{"compound": "Ni3Al4", "space_group": "C2/m", "system": "(001) surface, 4.6 Å film", "method": "PBEsol", "remark": "doubtful: it includes the strain energy of another functional's geometry", "surface energy [J/m²]": 1.58}
{"compound": "In2BiTe3", "space_group": "P-3m1", "system": "(10-10) surface, 3.8 Å thick film", "method": "PBE", "remark": "doubtful: it includes the strain energy of another functional's geometry", "surface energy [J/m²]": 0.36}
{"compound": "GaVC2", "space_group": "P3m1", "system": "(11-20) surface, 5.1 Å thick film", "method": "PBEsol", "surface energy [J/m²]": 1.49}
{"compound": "TiW2", "space_group": "Fmmm", "system": "(001) surface, 20.0 Å thick film", "method": "PBE", "surface energy [J/m²]": 3.04}
{"compound": "Mo", "system": "(311) surface, 6.6 Å thick film", "measured": "Mo (bcc, Im-3m): mean surface energy 2.2 J/m²", "method": "spline MEAM (force field)", "surface energy [J/m²]": 3.07}
{"compound": "ordered AlP0.5As0.5", "space_group": "R3m", "system": "(11-20) surface, 7.9 Å thick film", "method": "rev-vdW-DF2", "remark": "doubtful: it includes the strain energy of another functional's geometry", "surface energy [J/m²]": 0.97}
{"compound": "CuAl3", "space_group": "P4/mmm", "system": "(110) surface, 7.9 Å thick film", "method": "SevenNet-0 (machine-learned potential)", "surface energy [J/m²]": 0.68}
{"compound": "CdTe", "system": "(110) surface, 4.7 Å thick film", "method": "LDA", "remark": "doubtful: it includes the strain energy of another functional's geometry", "surface energy [J/m²]": 0.30}
{"compound": "TiN", "system": "(110) surface, 8.9 Å thick film", "method": "LDA", "surface energy [J/m²]": 3.19}
{"compound": "L12 AuPd3", "space_group": "Pm-3m", "system": "(111) surface, 9.1 Å thick film", "method": "PET-OMat-S (machine-learned potential)", "surface energy [J/m²]": 1.20}
{"compound": "Li2CuO2", "space_group": "Immm", "system": "(010) surface, 3.6 Å thick film", "method": "LDA", "surface energy [J/m²]": 0.76}
{"compound": "zinc-blende GaAs", "space_group": "F-43m", "system": "(110) surface, 10.0 Å film", "measured": "surface energy 0.86 J/m² (zinc-blende, (110) face)", "method": "PBE+SOC", "remark": "doubtful: it includes the strain energy of another functional's geometry", "surface energy [J/m²]": 0.60}